{"formula": "LaPtAuGa2", "sg": "Cmme, No. 67", "case": "nickel replacing platinum (NiPt), site fraction 1/6", "xc": "MACE-MPA-0 (machine-learned potential)", "energy of substitution [eV]": 1.08}